Simulation summary

rhombohedral Al2AsSb (R-3m, no. 166), neutral Al monovacancy, vs. pure elements, 28 atoms/cell | DFT (PBEsol) | E_form: 0.6 eV
orthorhombic SrPtAuAl5 (Imm2, no. 44) | DFT (PBEsol) | atomic volume: 19 A^3/atom
tetragonal HfZrPd12In2 (I4/mmm, no. 139) | DFT (PBEsol) | aggregate compressional wave velocity VP: 4.889 km/s | transverse acoustic velocity vT in polycrystalline form: 2.502 km/s | Debye temperature (elastic): 333.9 K
MnFe2Al (I4/mmm), Sn substituting for Al, 1 in 8 | SevenNet-0 (machine-learned potential) | ΔE_sub: 1.3 eV